formula	space group	case	method	remark	result
GeSi<sub>3</sub>	#115	substitutional hydrogen on the germanium site, ordered phase of the alloy	hybrid DFT (HSE06)	may be too deep; this method missed its lab check on levels	emission FWHM at 300 K for hole capture in charge state -1 0.29 eV
C	Fd-3m	interstitial Pd	DD-RSH-CAM	a lower state may be missing; not converged with the cell's size; this method missed its lab check on levels	emission FWHM at 300 K for hole capture in charge state -1 0.34 eV
CdTe	-	substitutional platinum on the cadmium site	hybrid DFT (HSE06)	-	emission FWHM at 300 K for hole capture in charge state -1 0.26 eV
α-Al<sub>2</sub>O<sub>3</sub>	-	substitutional rhodium on the aluminum site	DD-RSH-CAM	-	emission FWHM at 300 K for hole capture in charge state -1 0.89 eV
bixbyite In2O3	Ia-3	Ru on In's site, on the 8a site with 6 O neighbours at a mean 2.18 Å	hybrid DFT (HSE06)	-	emission FWHM at 300 K for hole capture in charge state +1 0.55 eV
cubic Y<sub>2</sub>O<sub>3</sub>	#206	substitutional lanthanum on the yttrium site, Wyckoff 8a site, 6-fold coordinated by O, mean neighbour distance 2.28 Å	hybrid DFT (HSE06)	the carriers may be the host's own; a charge may not be stable	emission FWHM at 300 K for hole capture in charge state -1 0.67 eV
B-Ta<sub>2</sub>O<sub>5</sub>	-	substitutional tin on the tantalum site	hybrid DFT (HSE06)	not checked against measurements	emission linewidth at 300 K for electron capture by the 0 charge state 0.77 eV
InAl<sub>7</sub>N<sub>8</sub>	#8	substitutional molybdenum on the aluminum site, alloy with ordered site occupancy, 4b crystallographic site with 4 adjacent nitrogen atoms, 1.90 Å away on average	DD-RSH-CAM	-	emission linewidth at 300 K for electron capture by the +2 charge state 0.65 eV
alpha-Si3N4	P31c	C on Si's site, on the 6c site with 4 N neighbours at a mean 1.74 Å	DD-RSH-CAM	-	emission FWHM at 300 K for hole capture in charge state -1 0.79 eV
2H-WS<sub>2</sub>	-	substitutional tin on the sulfur site	DD-RSH-CAM	-	emission linewidth at 300 K for electron capture by the 0 charge state 0.21 eV
Y<sub>3</sub>Al<sub>5</sub>O<sub>12</sub> garnet	-	substitutional molybdenum on the aluminum site, Wyckoff 16a site, 6-fold coordinated by O, mean neighbour distance 1.92 Å	hybrid DFT (HSE06)	-	emission FWHM at 300 K for hole capture in charge state 0 0.72 eV
wurtzite AlN	P63mc	Y on Al's site	DD-RSH-CAM	-	emission linewidth at 300 K for electron capture by the +1 charge state 0.62 eV
sinoite (Si<sub>2</sub>ON<sub>2</sub>)	-	interstitial tantalum	DD-RSH-CAM	a lower state may be missing; this method missed its lab check on levels	emission FWHM at 300 K for hole capture in charge state +1 0.68 eV
cristobalite-like GeSe2	I-42d	In on Ge's site	hybrid DFT (HSE06)	a lower state may be missing; a charge may not be stable; not checked against measurements	emission linewidth at 300 K for electron capture by the 0 charge state 0.29 eV
BN	#216	substitutional silicon on the nitrogen site	hybrid DFT (HSE06)	not checked against measurements	emission linewidth at 300 K for electron capture by the 0 charge state 0.72 eV
ScAl<sub>7</sub>N<sub>8</sub>	#8	substitutional phosphorus on the nitrogen site, ordered alloy, Wyckoff position 2a, coordinated by 4 Al at an average distance of 1.94 Å	hybrid DFT (HSE06)	-	emission linewidth at 300 K for electron capture by the +1 charge state 0.60 eV
HfZrO<sub>4</sub>	#2	substitutional fluorine on the oxygen site, ordered alloy, 2i site coordinated by 1 Hf, 2 Zr and 1 O, mean distance 2.20 Å	hybrid DFT (HSE06)	this method missed its lab check on levels	emission FWHM at 300 K for hole capture in charge state 0 0.59 eV
GaN	-	interstitial iron	DD-RSH-CAM	a lower state may be missing; this method missed its lab check on levels	emission FWHM at 300 K for hole capture in charge state +1 0.53 eV
o-HfO<sub>2</sub>	#29	substitutional vanadium on the hafnium site	DD-RSH-CAM	this method missed its lab check on levels	emission linewidth at 300 K for electron capture by the 0 charge state 0.89 eV
ZnInGaO<sub>4</sub>	#160	substitutional tungsten on the zinc site	DD-RSH-CAM	-	emission FWHM at 300 K for hole capture in charge state +3 0.81 eV
4H-SiC	-	substitutional cobalt on the silicon site, Wyckoff 2b site, 4-fold coordinated by C, mean neighbour distance 1.89 Å	DD-RSH-CAM	this method missed its lab check on levels	emission FWHM at 300 K for hole capture in charge state -2 0.42 eV
GaAl7N8	Cm	Ti on Al's site, an ordered alloy, on the 4b site with 4 N neighbours at a mean 1.89 Å	DD-RSH-CAM	this method missed its lab check on levels	emission FWHM at 300 K for hole capture in charge state 0 0.68 eV
2H-MoS2	P63/mmc	Pt on Mo's site	DD-RSH-CAM	-	emission linewidth at 300 K for electron capture by the 0 charge state 0.21 eV
B<sub>4</sub>C	#8	interstitial tungsten	DD-RSH-CAM	a lower state may be missing; a charge may not be stable; this method missed its lab check on levels	emission linewidth at 300 K for electron capture by the +1 charge state 0.28 eV
wurtzite CdS	-	substitutional silver on the cadmium site	hybrid DFT (HSE06)	a lower state may be missing	emission linewidth at 300 K for electron capture by the 0 charge state 0.29 eV
2H-WSe<sub>2</sub>	#194	substitutional silicon on the selenium site	hybrid DFT (HSE06)	-	emission linewidth at 300 K for electron capture by the 0 charge state 0.30 eV
Zn<sub>2</sub>SnO<sub>4</sub>	#91	substitutional lead on the zinc site, substitutional on Wyckoff letter c (multiplicity 4), oxygen coordination number 4, mean neighbour distance 1.99 Å	hybrid DFT (HSE06)	-	emission linewidth at 300 K for electron capture by the +2 charge state 0.64 eV
AlAs	-	substitutional silicon on the arsenic site	hybrid DFT (HSE06)	not checked against measurements	emission linewidth at 300 K for electron capture by the 0 charge state 0.32 eV
tetragonal BaTiO<sub>3</sub>	-	substitutional cobalt on the barium site	DD-RSH-CAM	the perfect host is probably unstable at 0 K; this method missed its lab check on levels	emission linewidth at 300 K for electron capture by the +1 charge state 0.74 eV
CuAu-I GaAlAs<sub>2</sub>	-	substitutional sodium on the aluminum site, ordered phase of the alloy	DD-RSH-CAM	may be too deep	emission linewidth at 300 K for electron capture by the -1 charge state 0.27 eV
α-quartz SiO<sub>2</sub>	#154	substitutional platinum on the silicon site	DD-RSH-CAM	-	emission linewidth at 300 K for electron capture by the 0 charge state 0.86 eV
cubic AlP	-	interstitial titanium	DD-RSH-CAM	a lower state may be missing; this method missed its lab check on levels	emission linewidth at 300 K for electron capture by the +2 charge state 0.26 eV